Calculated properties

## amorphous In-Zn oxide (In:Zn = 2:1), In atom (with a share of the trapped electrons; neighbours O at 2.09, 2.15, 2.21 and 2.34 Å; nearest metal Zn at 2.93 Å; 2.01 Å from the defect) at an O vacancy (charge 0; the missing O was bonded to 4 In; nearest metals In at 2.0 Å, In at 2.0 Å, In at 2.5 Å, In at 2.6 Å and In at 3.3 Å)
HSE06 ΔSCF on r²SCAN geometries results
remark: not checked against measurements; a learned potential made the glass; it may ionize in a larger cell; includes a lasting rearrangement of the glass
In 3d XPS binding energy shift vs. the mean over In atoms in the defect-free film: -0.89 eV

## InGaZnO$_{4}$ in a low-density amorphous state at 5.24 g/cm³, metal with a share of the trapped electrons at interstitial H (charge -1; with two electrons trapped on metals)
LAK ΔSCF on r²SCAN geometries results
remark: not checked against measurements; a learned potential made the glass; without the cell's charged background, about 0.2 eV higher per unit of positive charge; some sites may ionize in a larger cell; some sites aren't minima in HSE06; most sites include a lasting rearrangement of the glass; most sites are probably less stable than at charge +1
site-averaged In 3d CLS (37 In sites, site BE minus mean In BE in the defect-free film): -0.37 eV
In 3d CLS (min. of 37 In sites, site BE minus average In BE in the defect-free film): -1.24 eV
maximum ΔE$_{B}$(In 3d) over 37 In-occupied sites, referenced to the mean for In in the defect-free film: 0.38 eV
mean In 3d core-level binding-energy shift over the 14 sites bonded to 4 O (relative to the In mean in the defect-free film): -0.40 eV